Simulation summary

| Crystal | Space group | System | Method | Remark | Result |
|---|---|---|---|---|---|
| zinc blende GaN with Be on 16.7% of the cation sites and Hf on 16.7% of the cation sites | - | stress-free, one quasi-random Ga32Be8Hf8N48 cell | r²SCAN+rVV10 | not checked against measurements; sensitive to the k-mesh or electronic state | energy relative to the wurtzite phase 22.0 meV per formula unit |
| Mn substituting for Al at the coincidence interface of RuAl(110) with Si-terminated 3C-SiC(111) | - | ground-state solute site, one solute per 1.64 nm² of interface, lattice-matched at 13:20 surface cells with a 16.1° twist, SiC strained by 0.8% and -1.3% | r²SCAN | an idealized interface, with no sites tried inside the SiC | shortest Mn-Ru distance from the solute 2.55 Å; shortest Mn-Al distance from the solute 2.84 Å; Bader charge of the Mn solute 0.71 e; Hirshfeld magnetic moment of the Mn solute 3.13 μB; Voronoi volume of the Mn solute 13.6 Å³ |
| rutile GeO2 | P42/mnm | Ni on Ge's site, charge -1, spin 1/2, about D2h symmetry | HSE06 | - | net spin on all the Ge atoms 0.01 electrons; net spin on all the Ni atoms 0.90 electrons; net spin on all the O atoms 0.09 electrons |
| gaseous NbF5(NCMe) | - | name: (acetonitrile)pentafluoroniobium | G0W0@ωB97X-D3(BJ)//ωB97X-D3(BJ) | not checked against measurements | binding energy of occupied level 13 (counted from the highest, with levels of like energy grouped) 30.6 eV; binding energy of occupied level 14 (counted from the highest, with levels of like energy grouped) 34.9 eV; binding energy of occupied level 15 (counted from the highest, with levels of like energy grouped) 35.9 eV |
| bare rutile TiO2(110) | - | ordered monolayer of the phosphonic acid C12H24F3O3P (R-PO(OH)2 → RPO3H* + H*, R = 12,12,12-trifluorododecyl, H* on a surface anion) | BEEF-vdW on rev-vdW-DF2 geometries | not checked against measurements; sensitive to the slab's thickness; a small difference, which magnifies errors; at one density or more, not every molecule is bonded to the surface; at one density or more, protons moved, so the layer isn't quite the equation's product | reaction energy per added molecule (on going from 3.49 to 3.92 per nm², negative if favourable) -1.2 eV |
| ordered Hf0.5Zr0.5O2 | P21, monoclinic | cerium substituting for hafnium, atomically ordered alloy | r²SCAN | this charge state isn't settled | local moment on the Ce atom (charge -1, in its PAW sphere) 0.92 μB; local moment on the Ce atom (charge -3, in its PAW sphere) 0.92 μB |
| amorphous InGaZnO4 with 6.9 OH/nm² | - | band of the bend of OH bonded to Ga and W (the higher in wavenumber of 2 such; one mode per cell) at the reacting site before the step O-WF5* + H2O → O-WF4(OH)* + HF (earlier: WF6 binds at O-H and loses F as HF), A_cell = 1.2 nm² | r²SCAN+rVV10 | such values missed their lab check in r2SCAN+rVV10; one small patch, and a learned potential made the glass | harmonic wavenumber 940 cm-1; harmonic wavenumber with D in place of H 746 cm-1 |
| a-Si3N4 with 4.3 NH2 sites/nm² and 4.3 NH sites/nm² | - | band of the Hf-N stretch of N bonded to two C and Hf (mixed with the torsion of CH3 bonded to N; one mode per cell) at the reacting site after the step N-H* + Hf(NMe2)4 → N-Hf(NMe2)3* + HNMe2, A_cell = 1.2 nm² | r²SCAN+rVV10 | one small patch, and a learned potential made the glass; the product may have lower forms | mean length of the stretching bonds 2.070 Å; Cartesian force constant between the bond's two atoms (along the bond) 14.6 eV/Å² |
| single In adatom on uncoated MgO(100) | - | - | transition-state theory on HSE06//r²SCAN+rVV10 with r²SCAN+rVV10's prefactor | the same calculation in r2SCAN+rVV10 missed its lab check on barriers; only a scale, as the barrier is under 3 kT | rate per path of hopping in the easiest direction (25 °C) 1.3e+11 s⁻¹; rate per path of hopping in the easiest direction (100 °C) 1.9e+11 s⁻¹; rate per path of hopping in the easiest direction (250 °C) 2.9e+11 s⁻¹; rate per path of hopping in the easiest direction (400 °C) 3.6e+11 s⁻¹ |
| zircon-type hafnium silicate | - | boron substituting for silicon, μ_tot(q = 0) = 1 μB, μ_tot(q = -1) = 0 μB | DD-r²SCAN | - | mass-weighted displacement ΔQ between the charge states (0/-1) 4.01 amu^½ Å; largest displacement of an atom between the charge states (0/-1) 0.45 Å |
| 3C-silicon carbide | F-43m, cubic | magnesium substituting for silicon, spin-3/2 defect in the +1 charge state, nearly tetrahedral (Td) symmetry, 3C host | DD-PBE0 on HSE06 geometries | - | net spin on all the C atoms 2.74 electrons; net spin on all the Mg atoms 0.15 electrons; net spin on all the Si atoms 0.11 electrons |
| amorphous oxide of In and Zn in the atomic ratio 1:3 | - | O atom (bonded to 1 In and 3 Zn; 3.20 Å from the defect) at an O vacancy holding one H (charge +1; as H on metal; the missing O was bonded to 4 Zn; nearest metals Zn at 1.9 Å, Zn at 2.0 Å, Zn at 2.1 Å, Zn at 2.7 Å and Zn at 3.4 Å) | LAK on r²SCAN geometries | such values missed their lab check; a learned potential made the glass | quadrupole coupling C_Q of ¹⁷O -1.78 MHz |
| vapor-phase ligand metathesis of Ga(CH3)3 with GeH4 giving GaH(CH3)2 and GeH3CH3 | - | - | transition-state theory with Eckart tunneling on PBE0-D3(BJ)//ωB97X-D3(BJ) | not checked against measurements | log10 of the rate constant in cm³ molecule⁻¹ s⁻¹ (100 °C, high-pressure limit) -31.6; log10 of the rate constant in cm³ molecule⁻¹ s⁻¹ (200 °C, high-pressure limit) -27.8; log10 of the rate constant in cm³ molecule⁻¹ s⁻¹ (300 °C, high-pressure limit) -25.2; log10 of the rate constant in cm³ molecule⁻¹ s⁻¹ (400 °C, high-pressure limit) -23.4 |
| amorphous oxide of In and Zn in the atomic ratio 1:5 | - | O atom (bonded to 4 Zn; 3.18 Å from the defect) at interstitial H (charge -1; as H on metal; nearest metals Zn at 1.7 Å, Zn at 1.7 Å, Zn at 1.9 Å, Zn at 3.1 Å and Zn at 3.2 Å) | HSE06 on r²SCAN geometries | such values missed their lab check; a learned potential made the glass; usually not the lowest form at this charge; the sign means little, as η is near 1 | quadrupole coupling C_Q of ¹⁷O 3.08 MHz |
| the reaction HCOOH* → HCO* + OH* on Mo(321) precovered with 3.6 N(CH3)2 per nm² | - | 1.11 nm² cell | rev-vdW-DF2 | this method missed its lab check on clean surfaces' barriers; only an estimate, as no saddle converged | activation barrier from the adsorbed reactant 0.13 eV; reverse activation barrier from the separately adsorbed products 1.80 eV; energy of the transition state less that on the clean surface, both relative to the gas 0.17 eV |
| ZnS | P63mc | wurtzite structure, in shear on (0001) along [1-100], other stresses relaxed | r²SCAN | - | volume change (at 1.4% shear strain) 0.0 %; volume change (at 3.5% shear strain) -0.1 %; volume change (at 7% shear strain) -0.2 %; volume change (at 10.5% shear strain) -0.3 %; volume change (at 14% shear strain) -0.6 %; volume change (at 17.5% shear strain) -0.9 % |
| Rh(C2H4)2(acac) adsorbed on Rh(111) precovered with 5.1 C2H5 per nm² | - | 1.57 nm² cell, acac: acetylacetonate | r²SCAN+rVV10//rev-vdW-DF2 | the same calculation in rev-vdW-DF2 missed its lab check on clean surfaces; the slab's lower magnetic state isn't used | adsorption energy (negative if bound) -0.79 eV |
| bare (110)-oriented tungsten surface | - | Cl atom (bonded to Ti, and to W of the surface; one of 4 alike) of intact adsorbed TiCl4, surface concentration Γ = 0.88 nm⁻² | PBEsol ΔSCF on r²SCAN+rVV10 geometries | its lab check passed, but had no case like this; at best metastable, as a reacted form is lower | core-level Cl 2p3/2 binding energy (from the Fermi level, calibrated to one measured line) 198.86 eV |
| gaseous Cr(CO)5(NH3) | - | name: amminepentacarbonylchromium | B2GP-PLYP-D3(BJ)//ωB97X-D3(BJ) | not checked against measurements; the double hybrid and the other functionals disagree | vertical ionization energy 8.41 eV; adiabatic ionization energy 8.32 eV |
| the reaction IrCp(CO)2* → Ir(cyclo[CCHCHCHCH])(CO)2* + H* on Ir(211) precovered with 7.7 NH per nm² | - | 1.82 nm² cell | harmonic transition-state theory on rev-vdW-DF2 | this method missed its lab check on clean surfaces' barriers; may be too fast, as any rise to the separated fragments isn't counted | log10 of the forward rate constant in s⁻¹ (200 °C) 6.9; log10 of the forward rate constant in s⁻¹ (300 °C) 7.9; log10 of the forward rate constant in s⁻¹ (400 °C) 8.7; log10 of the reaction probability per collision from the gas (300 °C, if the layer doesn't block it) 0.0 |
| non-crystalline GeSe | - | reaction Ge-Ge + HCl → Ge-Cl + H-Ge of one molecule with one Ge-Ge bond, at one 2.52 Å bond picked as typical, with the attacked Ge bonded to 4 Ge, and the leaving Ge to 2 Se and 2 Ge at angles of 85°, 114° and 120° to the bond | r²SCAN+rVV10 | this method missed its lab check on reaction energies; a learned potential made the glass; other bonds change too | reaction energy (from the free gas and the empty glass, negative if favourable) 1.29 eV |
| gas-phase abstraction from Zn(CH3)2 by atomic chlorine to form Zn(CH2)(CH3) and HCl | - | - | r²SCAN-D4//ωB97X-D3(BJ) | the same calculation in ωB97M-V missed its lab check on activation energies; the saddle lies below the separated products | activation enthalpy at 298 K (from separated reactants, doublet path) -55.3 kJ/mol |
| ruthenium aluminide | Pm-3m, cubic | calcium diffusion via vacancies, substituting for Ru, as a complex with a vacant Ru site | r²SCAN | not checked against measurements | solute-vacancy binding energy (positive if they attract) 0.43 eV |
| amorphous In2O3 (a-In2O3) | - | O atom (bonded to 4 In at 2.18 to 2.28 Å), non-defective cell, melt-quench realization 7 | r²SCAN | such values missed their lab check; a learned potential made the glass | quadrupole coupling C_Q of ¹⁷O 2.11 MHz; field-gradient asymmetry η 0.64 |
| second transition state in the aqueous cleavage of the Si-O bond of Si(OSiH3)2(OH)-OH (a cluster model of SiO2) by HF with HCl | - | 3 further explicit waters, etchant at 1 mol/L, its parts already together, associative path; at this point: Si-O breaks | ωB97M-V/SMD//B3LYP-D4 | - | Si-O Wiberg bond order (bond to the leaving group) 0.20; intrinsic atomic orbital charge on the central Si 1.97 e; intrinsic atomic orbital charge on the leaving O -0.74 e |
| hexafluoroacetylacetone (enol) adsorbed on Si(110), with one H on each top Si atom | - | molecular adsorption, coverage 0.80 nm⁻² | HSE06-D3//r²SCAN+rVV10 | not checked against measurements; at best metastable, as a reacted form is lower in r2SCAN+rVV10 | adsorption energy (negative if bound) -0.42 eV |
| wurtzite aluminum nitride | - | pair made of a vacant nitrogen site and silicon substituting for aluminum, charge -3, spin 1/2, about Cs symmetry, nucleus: Al with 3 N at 1.91 to 1.93 Å and 1 Si at 2.35 Å, 2.35 Å from the atom with the most spin | DD-PBE0 on HSE06 geometries | the isotropic part lacks core polarization | isotropic ²⁷Al hyperfine coupling a -28.6 MHz; axial ²⁷Al hyperfine coupling b (A∥ = a + 2b) 1.49 MHz |
| wurtzite gallium nitride | P63mc, hexagonal | pair made of fluorine at an interstitial site and calcium substituting for gallium, charge -1, C1 symmetry, local vibrational mode: the 6th highest of 9, in a phonon gap | r²SCAN | its lab check passed, but had no case like this | isotope shift of the harmonic wavenumber (¹⁵N in place of ¹⁴N at an N 2.27 Å from the defect's F) -9.6 cm-1 |
| perovskite cell of 8 BaTiO3 units with co-substitution of 6 Ba by Nd and 6 Ti by Al | - | one quasi-random cell, stress-free, space group Ama2, pseudocubic axes a ≤ b ≤ c | PBEsol | not checked against measurements; its symmetry isn't settled; one mode may be slightly unstable | lattice constant a 3.788 Å; lattice constant b 3.816 Å; lattice constant c 3.816 Å; volume per formula unit 55.17 Å³; mean bond angle at the anions that join octahedra 165.8 degrees; largest deviation of a cell angle from 90° 0.3 degrees |
| amorphous InGaZnO_x (In/Ga/Zn molar ratio 3/1/1) | - | O atom (neighbours Ga at 1.93 Å (which has 5 O), Zn at 2.08 Å (5 O), In at 2.18 Å (6 O), In at 2.34 Å (6 O)), pristine, quenched model 7, 1 eV broadening, energies calibrated against the measured ZnO peak | r²SCAN with a full core hole | not checked against measurements; a learned potential made the glass | peak cross-section of the O K-edge absorption (1st of 5 peaks) 1.00 Mb; peak cross-section of the O K-edge absorption (2nd of 5 peaks) 0.71 Mb; peak cross-section of the O K-edge absorption (3rd of 5 peaks) 0.74 Mb; peak cross-section of the O K-edge absorption (4th of 5 peaks) 0.64 Mb; peak cross-section of the O K-edge absorption (5th of 5 peaks) 0.39 Mb |
| H_i defect in amorphous Ga-Zn oxide, cation ratio Ga:Zn = 2:1 | - | structure 7, 168 atoms per cell | r²SCAN + transition-state theory | a learned potential made the glass; the activation energy is too high, to judge by measurements | activation energy of the defect's diffusivity (charge +1, 100 to 400 °C) 0.93 eV; log10 of the diffusivity's Arrhenius prefactor in cm²/s (charge +1, 100 to 400 °C) -2.7 |
| α-cristobalite SiO2 (101) with silanol number αOH = 4.9 nm⁻² (single silanols) | - | N atom (in a molecule with no bond to the surface; bonded to 2 C and Zr; one of 4 alike) of intact adsorbed Zr(NEtMe)4, surface concentration Γ = 0.61 nm⁻² | r²SCAN+rVV10 | at best metastable, as a reacted form is lower | bond length N-C 1.45 Å; bond length N-Zr 2.06 Å; height above the adsorbate-free surface's top heavy atom 5.1 Å |